Simulation summary

crystal	system	method	remark	mean length of the stretching bonds [Å]	Cartesian force constant between the bond's two atoms (along the bond) [eV/Å²]
a-SiO2 surface at a coverage of 4.1 OH/nm²	band of the symmetric C-H stretch of CH3 bonded to C (2 modes per cell) at the reacting site after the step O-H* + SiMe3(NEt2) → O-SiMe2(NEt2)* + CH4, 1.5 nm² supercell	r2SCAN+rVV10	one small patch, and a learned potential made the glass; the product may have lower forms	1.093	29.9